First-principles data

SnMgGe2O6 (R3), sheet, 1L nanosheet / DFT-PBEsol / calculated direct band gap 3.929 eV
Ca2ZnNAs (P21/m) / PET-OMAD-S+D3(BJ) (machine-learned potential) / lowest optical phonon frequency at Γ (imaginary shown as negative) 76.07 cm-1
2H-elemental silver, substitutional Mo dopant (MoAg), 1 out of 36 / DFT-HSE06 / substitutional energy 2.3 eV
PdCs2H2 (I4/mmm), neutral Cs vacancy (VCs), 25-atom supercell / optPBE-vdW / calculated largest energy gap near the Fermi level 1.492 eV / calculated highest occupied to lowest unoccupied eigenvalue gap 0.000 eV
ordered Cs2AuCuTe0.5SeS0.5 (P1) / DFT-HSE06 / Debye temperature from elastic wave velocities 103.4 K
TiNbGe (P-62m), neutral Nb vacancy, 27-atom cell, from the pure elements / DFT-r2SCAN / E_form 2.6 eV
zinc gallate spinel, substitutional Ir on the Zn site (IrZn), 1 out of 4 / vdW-DF-C09 (remark: doubtful: it includes the strain energy of another functional's geometry) / substitutional energy 6.5 eV
manganese carbodiimide (R-3m) / PBEsol+SOC / largest local spin magnetic moment μ_spin 4.298 μB / magnitude of the largest atomic orbital magnetic moment 0.001 μB